TaNbN (Cm, monoclinic)
functional: MACE-MPA-0 (machine-learned potential)
remark: without LO-TO splitting
highest optical phonon frequency at Γ: 585 cm-1

Fe3PtNi2 (P4/mmm, tetragonal), at the lattice parameters of Fe3PtPd2
functional: LDA (VWN)
magnetization M: 1.69 μB/atom

BST 50/50 (Pm, monoclinic), biaxially strained by +2.4% in the (001) plane
functional: DFT (PBE)
electron effective mass m*: 0.66 mₑ

TaW4 (C2/m, monoclinic), biaxially strained by +1.2% in the (001) plane
functional: DFT (PBEsol)
theoretical energy band gap: 0.00 eV

Sn3Ge2C (P3m1, trigonal)
functional: DFT (PBE)
V/N: 23.9 A^3/atom

nitratine (NaNO3) (R-3c), +1.5% biaxial strain in the (0001) plane, other dimensions held
functional: PBE+D3(BJ)
energy difference ΔE with respect to the unstrained lattice: 1.461 meV/atom
direction-averaged in-plane stress σip (positive for tension): 1.191 GPa

orthorhombic MgSiN2 (Pna21)
functional: PBE+D3
harmonic mean of the directional hole effective masses: 1.394 mₑ

Si3GeO8 (C2, monoclinic)
functional: DFT-LDA
electron effective mass m*: 0.59 mₑ

Fe3IrPtNi (P4mm, tetragonal)
functional: DFT-LDA
remark: not the ground state
magnetization M: 1.71 μB/atom

Si3GeC2 (Cc, monoclinic), biaxially strained by +2.4% in the (001) plane, cell otherwise fixed
functional: r2SCAN meta-GGA
theoretical direct gap Eg,dir: 0.513 eV

W8CoPdSi2 (P422)
functional: SevenNet-0 (machine-learned potential)
stiffness matrix element C44: 69.40 GPa

Ga5P2As2Sb (I-4m2, tetragonal)
functional: MACE-MPA-0 (machine-learned potential)
stiffness matrix element C44: 48.38 GPa
isotropic Poisson ratio (VRH): 0.271
empirically estimated Vickers hardness: 5.400 GPa
polycrystalline P-wave velocity: 4.865 km s⁻¹
vt (polycrystal): 2.727 km s⁻¹
Debye temperature (elastic): 315.2 K

MnPdNiIn (F-43m, cubic)
functional: PET-OMat-S (machine-learned potential)
V/N: 15.3 A^3/atom

WMoS2Se2 (P-6m2), -1% uniaxial strain along [1-100]
functional: GFN1-xTB (tight binding)
remark: without LO-TO splitting
highest optical phonon frequency at Γ: 439 cm-1

Li8S3O (Pm-3m, cubic), biaxially strained by +2.25% in the (001) plane
functional: PET-OMAD-S (machine-learned potential)
V/N: 13.6 A^3/atom

In12P6BiSb4As (Cm)
functional: DFT (PBEsol)
E_form: -0.08 eV atom⁻¹